Computed values

formula & symmetry & system & functional & remark & result \\
\hline
low quartz (silicon dioxide) & - & substitutional H impurity at the O site, 1 in 18 & optB86b-vdW & - & net spin magnetic moment per cell 1 μ_B; maximum local spin moment 0.273 μ_B \\
Hf1 O4 Sn1 & P-3m1 & substitutional P impurity at the O site (next to 3 Sn), 1 in 16 & GGA-PBEsol & doubtful: it includes the strain energy of another functional's geometry & substitutional energy 4.54 eV \\
ordered Al0.5Ga0.5Te0.5Se0.25S0.25 & P3m1 & - & PET-OMAD-S+D3(BJ) (machine-learned potential) & - & C44 11.02 GPa; Γ-point frequency of the computational cell's topmost phonon branch 411.0 1/cm; alloy formation enthalpy from the P3m1 parent compounds Ga4Te2SeS and Al4Te2SeS 29.85 meV/atom; isotropic Poisson ratio (VRH) 0.274 \\
O8 Si3 Zr1 & P3 & neutral Si vacancy (site 3 of 3), 36-atom cell & PBE+rVV10L & - & net spin magnetic moment per cell 2 μ_B; maximum local spin moment 0.491 μ_B \\